According to DFT-r2SCAN, Sr3Ni4Sn4 (Immm) has an imaginary dielectric function ε2 (interband only) at 3 eV of 6.0 and an imaginary dielectric function ε2 (interband only) at 5 eV of 5.1.